- monoclinic GaAl5P5Sb in #8: GFN1-xTB (tight binding) (remark: without LO-TO splitting) maximum zone-center phonon frequency (no LO-TO splitting) 419 cm-1